[GGA-PBEsol] SnSi3O8 (space group C2), +1.5% biaxial strain in the (001) plane: static dielectric constant ε0 = 4.7
[GGA-PBEsol] SnCd3S4 (space group Pm): static dielectric constant ε0 = 13.3
[GGA-PBEsol] BaCaMo2O8 (space group I-4): static dielectric constant ε0 = 12.4
[GGA-PBEsol] scheelite-type potassium tetraoxotechnetate(VII) (space group I4₁/a, no. 88), -0.8% biaxial strain parallel to (001): static dielectric constant ε0 = 5.7